{"formula": "N-phase NaNbO3", "xc": "r2SCAN meta-GGA", "mean on-site interatomic force constant (IFC) for Na [N/m]": 49, "mean on-site interatomic force constant (IFC) for Nb [N/m]": 503, "mean on-site interatomic force constant (IFC) for O [N/m]": 208}
{"formula": "ferroelectric BaAl2O4", "xc": "r2SCAN meta-GGA", "mean on-site interatomic force constant (IFC) for Ba [N/m]": 89, "mean on-site interatomic force constant (IFC) for Al [N/m]": 476, "mean on-site interatomic force constant (IFC) for O [N/m]": 268}
{"formula": "NaI·2H2O", "sg": "P-1", "xc": "r2SCAN+rVV10", "mean on-site interatomic force constant (IFC) for Na [N/m]": 51, "mean on-site interatomic force constant (IFC) for O [N/m]": 554, "mean on-site interatomic force constant (IFC) for H [N/m]": 270, "mean on-site interatomic force constant (IFC) for I [N/m]": 34}
{"formula": "FeGa2(PO4)3", "sg": "C2", "xc": "r2SCAN+U", "mean on-site interatomic force constant (IFC) for Fe [N/m]": 365, "mean on-site interatomic force constant (IFC) for Ga [N/m]": 393, "mean on-site interatomic force constant (IFC) for P [N/m]": 1019, "mean on-site interatomic force constant (IFC) for O [N/m]": 376}
{"formula": "ordered Sr0.8Ca0.2F2", "sg": "I4/m, no. 87", "xc": "r2SCAN meta-GGA", "mean on-site interatomic force constant (IFC) for Sr [N/m]": 140, "mean on-site interatomic force constant (IFC) for Ca [N/m]": 113, "mean on-site interatomic force constant (IFC) for F [N/m]": 77}
{"formula": "LiCl·H2O", "sg": "Cmcm", "xc": "r2SCAN meta-GGA", "mean on-site interatomic force constant (IFC) for Li [N/m]": 41, "mean on-site interatomic force constant (IFC) for O [N/m]": 563, "mean on-site interatomic force constant (IFC) for H [N/m]": 266, "mean on-site interatomic force constant (IFC) for Cl [N/m]": 46}
{"formula": "L12 VRh3", "xc": "r2SCAN meta-GGA", "mean on-site interatomic force constant (IFC) for V [N/m]": 109, "mean on-site interatomic force constant (IFC) for Rh [N/m]": 201}
{"formula": "Sr2Ga2SiO7", "sg": "P21, no. 4", "xc": "r2SCAN meta-GGA", "mean on-site interatomic force constant (IFC) for Sr [N/m]": 112, "mean on-site interatomic force constant (IFC) for Ga [N/m]": 391, "mean on-site interatomic force constant (IFC) for Si [N/m]": 738, "mean on-site interatomic force constant (IFC) for O [N/m]": 264}
{"formula": "LaZn3As3", "sg": "Pnma, no. 62", "xc": "r2SCAN meta-GGA", "mean on-site interatomic force constant (IFC) for La [N/m]": 81, "mean on-site interatomic force constant (IFC) for Zn [N/m]": 80, "mean on-site interatomic force constant (IFC) for As [N/m]": 122}
{"formula": "K3ZnH5", "sg": "I4/mcm", "xc": "r2SCAN meta-GGA", "mean on-site interatomic force constant (IFC) for K [N/m]": 30, "mean on-site interatomic force constant (IFC) for Zn [N/m]": 173, "mean on-site interatomic force constant (IFC) for H [N/m]": 52}
{"formula": "zircon (ZrSiO4)", "xc": "r2SCAN meta-GGA", "mean on-site interatomic force constant (IFC) for Zr [N/m]": 368, "mean on-site interatomic force constant (IFC) for Si [N/m]": 739, "mean on-site interatomic force constant (IFC) for O [N/m]": 316}
{"formula": "Ca3AsP", "sg": "P21/c, no. 14", "xc": "r2SCAN+rVV10", "mean on-site interatomic force constant (IFC) for Ca [N/m]": 77, "mean on-site interatomic force constant (IFC) for As [N/m]": 86, "mean on-site interatomic force constant (IFC) for P [N/m]": 96}